ωB97M-V//ωB97X-D3(BJ) gives the gas-phase dissociation B(iPr)Cl2⁺ → BCl2 + iPr⁺ (remark: not checked against measurements) a dissociation energy at 0 K of 1.66 eV.
DFT-HSE06 gives Au₂Al in Pnma, #62 (relaxed using the r2SCAN functional, b the shortest axis and c the longest) an average carrier speed at the Fermi level of 11.9 ×10⁵ m/s.
scalar-relativistic ωB97M-V gives an isolated Au⁰–Hg⁰ atom pair (head-on impact, CM-frame energies, lowest electronic state obtained) (remark: not checked against measurements) a turning-point distance for a collision energy of 1 eV of 2.204 angstrom, a turning-point distance for a collision energy of 3 eV of 2.055 angstrom, a turning-point distance for a collision energy of 10 eV of 1.835 angstrom, a turning-point distance for a collision energy of 30 eV of 1.598 angstrom, a turning-point distance for a collision energy of 100 eV of 1.313 angstrom and a turning-point distance for a collision energy of 300 eV of 1.054 angstrom.
r2SCAN-D4//ωB97X-D3(BJ) gives the gas-phase dissociative ionization e⁻ + MoCp2(OMe) → MoCp(OMe) + Cp⁺ + 2 e⁻ (remark: not checked against measurements) a 0 K thermochemical threshold energy of 11.30 eV.
r2SCAN+rVV10 gives tetragonal (P42/nmc) Hf0.5Zr0.5O2 with Al on 12.5% of the cation sites and Ta on 12.5% of the cation sites (stress-free, one quasi-random Hf12Zr12Al4Ta4O64 cell) (remark: the tetragonal cell is distorted, and is tetragonal only on average) an ECN of Ta of 5.9, a mean bond distance of Ta to its bonded neighbours of 2.011 angstrom, an ECN of O of 2.9 and a mean bond distance of O to its bonded neighbours of 2.063 angstrom.
DFT-PBEsol gives P21/c Hf₀.₅Zr₀.₅O₂ with 6.25% of the cations replaced by Al and 6.25% by Ta (cell and ions relaxed to zero stress, single Hf₁₄Zr₁₄Al₂Ta₂O₆₄ SQS cell) a tr(ε^S)/3 (static, relative) of 19.8, a lowest principal static κ at fixed strain of 16.4, an intermediate principal value of the clamped static dielectric tensor of 20.6 and a largest principal static dielectric constant at fixed strain of 22.4.
DD-PBE0 predicts that hydrogen interstitial defect in a-In-Ga-O, In/Ga = 1/5 (independent structural model 2 with 180 atoms) (remark: a learned potential made the glass; the activation energy is too high, to judge by measurements) has a long-range diffusion barrier relative to the most stable site, q = +1 of 1.35 eV.
DFT-PBEsol gives diffusion of the Si self-interstitial along the coincidence interface of tetragonal WSi2(110) with N-terminated TiN(111) (matched at 4:9 surface cells, rotated by 0.2°, TiN strained by 1.2% and 0.4%) (remark: the same calculation in r2SCAN missed its lab check; an idealized interface) a defect segregation energy, E_seg, from the WSi₂ bulk to the boundary (negative for attraction) of -6.75 eV.